Calculated properties

1. amorphous hydrogenated silicon carbide (a-SiC:H) containing 42 at.% hydrogen (Si₄₀C₄₄H₆₀ model), reaction Si-H + H2 → Si-H + H2 of one molecule with one Si-H bond, at one 1.49 Å bond picked for a low transition state, with the attacked Si bonded to 1 H and 3 C, and the leaving H to 1 Si, with the molecule beside it, before it reacts: r2SCAN+rVV10 (remark: the glass is a bond-switching model) QTAIM charge of the attacked Si center 2.71 e, Bader charge q(H) of the leaving atom -0.67 e, partial charge (Bader) on the attacking H of the molecule 0.00 e, net atomic charge of the transferred H from Bader analysis -0.01 e
2. organosilicate glass (SiCOH) with CH3/Si = 2/3 (Si₂₇C₁₈O₄₅H₅₄ model), reaction Si-CH3 + H2O → Si-OH + CH4 of one molecule with one Si-CH3 bond, at one 1.83 Å bond picked for a low transition state, with the attacked Si bonded to 3 O and 1 C, and the leaving C to 3 H and 1 Si at angles of 110°, 111° and 113° to the bond, before the molecule comes: r2SCAN+rVV10 (remark: the glass is a bond-switching model) QTAIM charge of the attacked Si center 3.15 e, Bader charge q(C) of the leaving atom -0.80 e
3. a-SiCN:H with 39 at.% H (modeled as Si₃₆N₂₂C₂₈H₅₄), reaction Si-H + H2 → Si-H + H2 of one molecule with one Si-H bond, at one 1.5 Å bond picked as typical, with the attacked Si bonded to 1 H, 1 N and 2 C, and the leaving H to 1 Si, before the molecule comes: r2SCAN+rVV10 (remark: the glass is a bond-switching model) QTAIM charge of the attacked Si center 2.83 e, Bader charge q(H) of the leaving atom -0.68 e